Simulation summary

According to r2SCAN+rVV10 with HSE06 band edges, Pnma Cr3C(010) on R-3m SrCN2(11-20) (remark: this method failed a lab check: a barrier's change between two metals on one substrate) has an electron Schottky barrier of 1.35 eV and a hole Schottky barrier of 3.06 eV.

According to r2SCAN meta-GGA, Sn in place of Si at the interface of NiSi(001) on Si(001) (0.56×10¹⁴ per cm²) (remark: an idealized interface; this method failed its lab check) has a ΔSBH for electrons (doped − undoped) of -0.01 eV.

At the HSE06 + spin-orbit coupling level, an InP/In$_{0.8125}$Ga$_{0.1875}$As$_{0.375}$P$_{0.625}$ heterostructure, coherently strained to (001)-oriented InP shows a band offset CBM(In$_{0.8125}$Ga$_{0.1875}$As$_{0.375}$P$_{0.625}$) − CBM(InP) of -0.127 eV, a band offset VBM(InP) − VBM(In$_{0.8125}$Ga$_{0.1875}$As$_{0.375}$P$_{0.625}$) of -0.202 eV, a theoretical band gap E$_{g}$ of InP of 1.384 eV and a theoretical band gap E$_{g}$ of In$_{0.8125}$Ga$_{0.1875}$As$_{0.375}$P$_{0.625}$ of 1.055 eV.

According to r2SCAN+rVV10 with HSE06 band edges, the hexagonal Re(0001)/pyrochlore Lu$_{2}$Sn$_{2}$O$_{7}$(110) interface (remark: this method failed a lab check: a barrier's change between two metals on one substrate) has an electron Schottky barrier of 0.80 eV and a hole Schottky barrier of 3.65 eV.